First-principles data

Calculations on a free-standing HfO2 slab (parent phase: polar orthorhombic Pca21, orientation: (111), cation layers: 3) (polar axis [001], no adsorbates) with LDA on r²SCAN+rVV10 geometries (remark: not checked against measurements) yield a relative energy of the parent bulk polymorph, referenced to bulk monoclinic P21/c of 48.6 meV per cation and a vacuum level difference between the polar faces (positive minus negative) of -1.08 eV. Calculations on a free-standing (001) film of 4 cation layers cut from non-polar orthorhombic (Pbcn) ZrO2 (indexed on a 5.0 × 5.6 × 5.2 Å cell, bare) with one-shot HSE06 on r²SCAN+rVV10 orbitals and geometries (remark: not checked against measurements) yield a relative energy of the parent bulk polymorph, referenced to bulk monoclinic P21/c of 108.6 meV per cation.